DFT results

Calculations on As on the Te site (site 1 of 3) in Cd6STe5 [C222, no. 21] (1 in 20) with HSE06 (remark: doubtful: a missing or small moment may come from starting with too little spin, or none) yield a theoretical largest gap near EF of 1.374 eV and a theoretical energy gap between occupied and unoccupied states of 0.000 eV.

With r2SCAN+rVV10, we obtain for LaPtNi4 [Cmmm] an atomic volume of 14.7 Å3/atom.

With mBEEF, we obtain for the (100) surface of SrPd2P4 [I4/mmm] (3.4 Å film) an electron work function of 4.93 eV.

Calculations on a (001)-oriented surface of sodium iridium oxide (Na2IrO4) [C2/m, no. 12] (15.7 Å film) with r²SCAN yield an electron work function of 4.55 eV.

Calculations on a (001)-oriented surface of Pd3AgZn intermetallic [C2/m, no. 12] (21.1 Å film) with r2SCAN+SOC yield a N(E) within ~0.2 eV of EF of 0.367 states/eV per atom.

With vdW-DF-cx, we obtain for a neutral Al vacancy in La3CuAl3Si2 [P31m] (27-atom cell, from the pure elements) (remark: doubtful: it includes the strain energy of another functional's geometry) an E_form of 1.71 eV.

Calculations on Co substituting for Cu in IrCuAl6 [P4/mmm] (1 in 4) with r²SCAN yield a lattice parameter a of 3.845 Å, a lattice constant c of 7.728 Å, a mean dopant-site bond length (CN = 12) of 2.702 Å and a change in cell volume per atom of -1.393 %.

Calculations on Se on the Sb site (site 3 of 4) in CdAl4Sb4S [R3m, no. 160] (1 in 16) with PBEsol (remark: doubtful: the moment doesn't fit the electron count, so bands are partly filled on this k-mesh) yield a theoretical largest gap near EF of 0.399 eV and a theoretical energy gap between occupied and unoccupied states of 0.000 eV.

Calculations on Zr substituting for Hf (site 1 of 2) in CaHf3N4 [P63/mmc] (16.7% Zr) with M11-L yield a N(E) within ~0.4 eV of EF of 0.255 states/eV per atom.

With HSE06, we obtain for ordered SnS0.5SeTe0.5 [Imm2, no. 44] (remark: doubtful: it includes the strain energy of another functional's geometry) an E_form of -0.30 eV atom⁻¹.

With PBEsol, we obtain for the (100) surface of Cd6S5Te [C2] (12.6 Å film) a surface energy per unit area of 0.42 J/m².

With r2SCAN+D3(BJ)-ATM, we obtain for N on the O site (next to 1 P) in Y2VPO8 [I-4m2, no. 119] (1 in 24) a ΔE_sub of 5.17 eV.

Calculations on the (100) surface of MgInAl [P4/nmm] (10.8 Å film) with LDA yield a theoretical band gap of 0.00 eV.

With PET-OMat-S (machine-learned potential), we obtain for TiIr8 intermetallic [I4/mmm, no. 139] a compression modulus of 305 GPa.

Calculations on antiperovskite Cr3NAs with r²SCAN (remark: doubtful) yield an E_form of -0.22 eV atom⁻¹.

Calculations on RuGeSi [P4/nmm] with BLYP yield an elastic modulus C33 of 248.5 GPa, an elastic modulus C44 of 50.68 GPa, a Poisson's ratio νH in the Hill approximation of 0.265, a polycrystalline P-wave velocity of 5.391 km/s, a polycrystalline shear wave velocity of 3.046 km/s and a Debye temperature from elastic wave velocities of 394.3 K.